DFT results

## the reaction MoH2Cp2* → MoHCp2* + H* on Mo(110) precovered with 6.8 O per nm², 1.75 nm² cell
optB88-vdW//rev-vdW-DF2 results
remark: the same calculation in rev-vdW-DF2 missed its lab check on clean surfaces' barriers
energy of the transition state relative to the gas-phase reactant: -3.41 eV
energy of the transition state less that on the clean surface, both relative to the gas: 0.59 eV

## the reaction Ru(C6H6)(chd)* → Ru(cyclo[CCHCHCHCHCH])(chd)* + H* on Ru(0001) precovered with 7.5 H per nm², 1.59 nm² cell, chd: 1,3-cyclohexadiene
RPBE//rev-vdW-DF2 results
remark: any barrier to entering the layer is left out
energy of the transition state relative to the gas-phase reactant: 0.98 eV

## reaction Rh(acac)(CO)2* → Rh(CH3C(O)CHC(CH2)O)(CO)2* + H* on Rh(111) precovered with 23.5 B per nm², 1.57 nm² cell, acac: acetylacetonate
RPBE//rev-vdW-DF2 results
remark: the layer has a lower arrangement that the search missed; the barrier may be too high, as the path starts above the reactants' lowest state; the surface itself rearranges; the search may have missed a lower arrangement of the layer
energy of the transition state relative to the gas-phase reactant: 0.94 eV
energy of the transition state less that on the clean surface, both relative to the gas: 1.19 eV